First-principles data

Task: estimate the PBEsol+D3(BJ)-ATM+SOC result for BeGaAlTe4 (I-4, No. 82) (under biaxial strain of +1.6% in the (001) plane) (remark: without LO-TO splitting).
Answer: highest phonon wavenumber at q = 0 (without LO–TO splitting) 472 cm⁻¹

Task: estimate the rVV10 result for Bi2OS2 (P4/nmm) (+3% biaxial strain in the (110) plane, other dimensions held) (remark: without LO-TO splitting).
Answer: highest phonon wavenumber at q = 0 (without LO–TO splitting) 427 cm⁻¹

Task: estimate the GGA-PBEsol result for Sr2Pt3Sn (R-3m, No. 166) (remark: without LO-TO splitting).
Answer: highest phonon wavenumber at q = 0 (without LO–TO splitting) 202 cm⁻¹

Task: estimate the HSE result for Co3GaAl2 (P4/mmm, No. 123) (remark: without LO-TO splitting).
Answer: highest phonon wavenumber at q = 0 (without LO–TO splitting) 435 cm⁻¹

Task: estimate the r²SCAN result for Cd4MgHgSe5Te (Cm, No. 8) (remark: without LO-TO splitting).
Answer: highest phonon wavenumber at q = 0 (without LO–TO splitting) 282 cm⁻¹

Task: estimate the r²SCAN result for SrCa5S6 (C2/m) (remark: without LO-TO splitting).
Answer: highest phonon wavenumber at q = 0 (without LO–TO splitting) 272 cm⁻¹

Task: estimate the HISS result for VRe2 (I4/mmm, No. 139) (remark: without LO-TO splitting).
Answer: highest phonon wavenumber at q = 0 (without LO–TO splitting) 343 cm⁻¹

Task: estimate the r²SCAN result for ordered Cd0.75Hg0.25Se0.625Te0.375 (P3m1, No. 156) (remark: without LO-TO splitting).
Answer: highest phonon wavenumber at q = 0 (without LO–TO splitting) 187 cm⁻¹